DFT results

Within HSE06 ΔSCF on r2SCAN+rVV10 geometries, a C atom (in a molecule with no bond to the surface; bonded to 3 H and Ga) of intact adsorbed GaMe on α-cristobalite SiO₂(101) surface with 4.9 single silanol groups per nm² (coverage 0.61 × 10¹⁴ cm⁻²) (remark: its lab check passed, but had no case like this; at best metastable, as a reacted form is lower) is found to have a binding energy E_b of the carbon 1s level with respect to the vacuum level of the surface without adsorbates (calibrated to one measured line) of 288.61 eV.